Calculated properties

Crystal	Symmetry	System	Functional	Br vibrational energy ħω (lowest of three modes, frozen host lattice) [meV]	Intermediate ħω of the three localized Br modes in a rigid host lattice [meV]	Highest of the three localised-mode energies of bromine (frozen host) [meV]
TiSi2	Fddd	Br trapped at a vacancy of Si, Br next to 5 Ti and 9 Si	r²SCAN	22	23	25
molybdenum	Im-3m, No. 229	bromine interstitial (Br<sub>i</sub>), another low site, Br next to 8 Mo, 1.76 Å from the nearest ideal Mo site	r²SCAN	27	39	39